An O atom (bonded to 3 In and 1 Ga at 1.87 to 2.38 Å) in amorphous InGaZnO4 quenched at 270 K/ps (no defects, quench #7) was studied in HSE06 on r2SCAN geometries (remark: such values missed their lab check; a learned potential made the glass), where its nuclear quadrupole coupling constant C_Q of ¹⁷O equals 3.01 MHz.